zinc-blende magnesium selenide, point defect Pt_Mg, 1 of 27 replaced
functional: TASK
net spin moment of the cell: 1.991 μB
largest spin moment on one atom: 1.043 μB

HgZn5Te6 in No. 146, point defect Zn_Te^{0} (site 2 of 4), calculated in a cell of 24 atoms
functional: r2SCAN+D3(BJ)
remark: doubtful: the moment doesn't fit the electron count, so bands are partly filled on this k-mesh
net spin moment of the cell: 0.667 μB
largest spin moment on one atom: 0.116 μB

Bi2InS4Cl in No. 12, point defect Pb_Bi, 1 of 6 replaced
functional: r2SCAN+rVV10
net spin moment of the cell: 0.926 μB
largest spin moment on one atom: 0.143 μB

Ga2SeS in No. 31, point defect As_Se (site 1 of 2), 1 of 8 replaced
functional: r2SCAN+D3(BJ)-ATM
remark: doubtful
net spin moment of the cell: 0.222 μB
largest spin moment on one atom: 0.044 μB